First-principles data

## Cu8As (copper arsenide) [I4/mmm, No. 139]
MACE-MPA-0 (machine-learned potential) results
bulk modulus B: 124 GPa

## Ta3V2C5 (tantalum vanadium carbide) [I4/mmm, No. 139]
PET-OMAD-S (machine-learned potential) results
bulk modulus B: 295 GPa